Computed values

## stibnite Sb2S3, W_Sb (5-fold site), 1 of 16 replaced
DD-r²SCANH results
calculated energy gap between occupied and unoccupied states: 0.750 eV
total spin moment ms of the cell: 3 μB
maximum local spin moment: 1.997 μB